Crystal & Case & Functional & Remark & Result \\
\hline
Si dangling bond (backed by three Si) with added SH near the interface of SiO2 on Si0.75Ge0.25(001) strained to Si & located in Si0.75Ge0.25, interface 2 at a distance of 0.8 Å & HISS & one site in one model; the site was built around H, so may be tight; a lower structure may be missing; its depth differs with its charge; not checked against measurements & binding energy (positive if bound) relative to a free SH radical, charge 0 before and after 2.40 eV; binding energy of SH (positive for bound) referenced to the free SH radical, EF at the valence-band maximum of Si0.75Ge0.25 2.40 eV; binding energy (positive if bound) relative to a free SH radical, Fermi level at mid-gap of Si0.75Ge0.25 2.40 eV; SH binding energy (positive = bound), free-radical reference, Fermi level at the bottom of the Si0.75Ge0.25 conduction band 2.23 eV \\
Si dangling bond (backed by three Si) with added SH near the interface of nitrided SiO2 on Si(001) & at a depth of 1.4 Å in the Si from interface 1 & HSE06 & one site in one model; the site was built around H, so may be tight; a lower structure may be missing; its depth differs with its charge; not checked against measurements & binding energy (positive if bound) relative to a free SH radical, charge 0 before and after 2.91 eV; Eb(SH) relative to the isolated SH radical, Eb > 0 if bound, EF = EV of Si 2.91 eV; Eb (>0 bound, free SH radical reference) at midgap EF of Si 2.91 eV; SH-radical binding energy, positive if bound, Fermi level at the conduction-band bottom of Si 2.60 eV \\
C dangling bond (backed by three Si) with added SH near the interface of Al2O3 on 4H-SiC(0001) & 1.1 Å into the 4H-SiC from its (000-1) carbon-face interface with Al2O3 (interface 2) & HSE06 & one site in one model; the site was built around H, so may be tight; a lower structure may be missing; the passivant also bonds to other atoms; a nearby site is lower; a lower state of another sort isn't counted; its depth differs with its charge; not checked against measurements & binding energy (positive if bound) relative to a free SH radical, charge 0 before and after -0.15 eV; binding energy (positive if bound) relative to a free SH radical (Fermi level at the VBM of 4H-SiC) -0.15 eV; binding energy (positive if bound) relative to a free SH radical (Fermi level at mid-gap of 4H-SiC) -0.46 eV \\
near-interface Ge dangling bond (Ge_3 back-bonds) with added SH, HfO2 on Ge(001) & 0.6 Å deep in Ge, interface 2, bottom Ge(001)/HfO2 interface & HISS & one site in one model; the site was built around H, so may be tight; a lower structure may be missing; the passivant also bonds to other atoms; includes a wider rearrangement of the stack; a nearby site is lower; a lower state of another sort isn't counted; its depth differs with its charge; not checked against measurements & binding energy (positive if bound) relative to a free SH radical, charge 0 before and after 3.24 eV; Eb(SH) relative to the isolated SH radical, Eb > 0 if bound, EF = EV of Ge 3.24 eV; Eb (>0 bound, free SH radical reference) at midgap EF of Ge 3.03 eV; SH-radical binding energy, positive if bound, Fermi level at the conduction-band bottom of Ge 2.56 eV \\